First-principles data

In5As3SO2 (Pmm2), -0.8% uniaxial strain along [100]
functional: r²SCAN
remark: without LO-TO splitting
highest zone-center phonon frequency: 510 cm⁻¹